crystal, space group, system, functional, formation energy [eV/atom]
Mg0.756Zn0.244Se, F-43m, random alloy, r2SCAN+rVV10, -1.3
V0.733Ni0.267B, Cmcm, substitutionally disordered alloy, r2SCAN, -0.6
monoclinic TiSbSe4, C2/m, -, r2SCAN+rVV10, -0.7
Ca0.9Sr0.1MoO4, I41/a, random alloy, r2SCAN, -2.8
tetragonal BaPdGa, P4/nmm, -, r2SCAN+rVV10, -0.6
Ga0.75Fe0.25P, F-43m, substitutionally disordered alloy, r2SCAN, -0.3
GdAl0.25Ga0.75O3, Pnma, substitutionally disordered alloy, r2SCAN, -3.1
tetragonal SrCo2As2, I4/mmm, -, r2SCAN, -0.6
Fe2Mn0.5V0.5Al, I4mm, random alloy, r2SCAN, -0.2
Y0.25Sr0.75B6, Pm-3m, substitutionally disordered alloy, r2SCAN, -0.5
Sr2V0.875Ti0.125O4, I4/mmm, random alloy, r2SCAN+U, -3.1
orthorhombic TbErAg2Se4, Cmm2, -, r2SCAN, -1.4
Gd1.75La0.25Sn2O7, Fd-3m, substitutionally disordered alloy, r2SCAN, -2.8
tetragonal EuSnP, P4/nmm, -, r2SCAN+rVV10, -1.0
Pt0.857Hf0.143Se2, P-3m1, substitutionally disordered alloy, r2SCAN+rVV10, -0.6
hexagonal MgRh6As4, P-6m2, -, r2SCAN, -0.6